Q: What does HSE06 hybrid DFT give for monoclinic Mg3Zn3S5Se (space group Cm, No. 8)?
A: The theoretical energy gap is 3.62 eV.

Q: What does r2SCAN meta-GGA give for Cd substituting for Ga in a sheet of GaSF (1 in 12)?
A: The lattice parameter a is 3.623 Å, the b-axis length is 5.117 Å, the height difference Δz between the highest and lowest atoms is 4.440 Å, the mean distance between the dopant and the closest atom is 2.009 Å and the relative change in area per atom is 0.826 %.

Task: estimate the DFT (PBEsol) result for In incorporated on the Pd sublattice (In_Pd) (site 4 of 5) in tetragonal TaFePd14 (space group P4/mmm, No. 123) (1 in 28).
Answer: N(E) within ~0.4 eV of EF 0.941 states/eV per atom, spin polarization near the Fermi level -10.40 %, total spin moment ms of the cell 7.935 μ_B and highest spin moment of any atom 3.269 μ_B

Task: estimate the HSE06 hybrid DFT result for the rhombohedral MgPb2Sn2S5 (11-20) surface (space group R3m, No. 160) (8.0 Å film).
Answer: mean nearest-neighbour distance 2.590 Å, vertical distance between the film's topmost and bottommost nuclei 7.218 Å and smallest interatomic separation 2.469 Å

Q: What does HSE06+D3(BJ) give for an isolated sheet of triclinic PtTeSe4 (space group P-1, No. 2) (3 layers)?
A: The ionization potential is 5.42 eV.

Task: estimate the HSE06 hybrid DFT result for the tetragonal MgGa2SiN4 (100) surface (space group I-42m, No. 121) (6.8 Å film).
Answer: ionization potential 6.51 eV

Task: estimate the HSE06 hybrid DFT result for Hf2VGe2 (space group P4/mbm).
Answer: volume per atom 17.1 Å3/atom

Task: estimate the r2SCAN meta-GGA result for monoclinic Rb6In5GeAs6 (space group C2/m, No. 12) (close pair) (remark: doubtful).
Answer: pair interaction energy E_int (negative values indicate attraction) -0.356 eV